Computed values

DFT-LDA run on Al3 Cu1 Ga2 O8 in Imm2, No. 44 (remark: doubtful: it includes the strain energy of another functional's geometry) finished: energy of mixing from CuGa5O8 and CuAl5O8 in the F-43m structure = 25.98 meV/atom